Calculated properties

We ran r2SCAN+rVV10 with HSE06 band edges + a hydrogenic model with r2SCAN's band mass on lead-site phosphorus in galena (PbS) (remark: spin-orbit coupling matters here, and is left out; this method missed its lab check) and found that its (1+/0) donor level above the valence band is 0.80 eV and its (1+/0) donor level below the conduction band is 0.00 eV.

We ran harmonic transition-state theory on RPBE//rev-vdW-DF2 on the reaction AlH(CH3)2* → AlH(CH3)* + CH3* on Al/Rh-terminated RhAl(110) precovered with 3.0 CH2CHCH2 per nm² (1.01 nm² cell) (remark: the saddle has no imaginary mode on a rigid slab) and found that its log10 of the forward rate constant in s⁻¹ at 200 °C is 0.5, its log10 of the forward rate constant in s⁻¹ at 300 °C is 2.6, its log10 of the forward rate constant in s⁻¹ at 400 °C is 4.1, its common logarithm of the rate constant of the back reaction in s⁻¹ per site, at 300 °C and unit coverages is 0.7 and its log10 of the reactive sticking probability at 300 °C, assuming no blocking by the layer is -5.3.

When an O atom (bonded to 1 In, 1 Ga and 2 Zn at 1.87 to 2.24 Å) in a-In–Ga–Zn–O with cation ratio In:Ga:Zn = 2:1:3 (quenched structure 3, no defects) is calculated with r2SCAN with semicore states (remark: such values missed their lab check; a learned potential made the glass), the nuclear quadrupole coupling constant C_Q of ¹⁷O is -2.87 MHz.

We ran B3LYP-D4/C-PCM on the second transition state in the aqueous oxidation of the Si-Si bond of SiH2(OH)-SiH3 (a cluster model of silicon) by H2O2 with NH3 (3 further explicit waters, etchant at 1 mol/L, its parts already together, multistep oxidation; at this point: Si-O forms, Si-Si breaks, O-O breaks and H transfer) and found that its Si(central)–Si(leaving) bond length is 2.456 angstrom and its unsigned wavenumber of the imaginary mode is 313 cm^-1.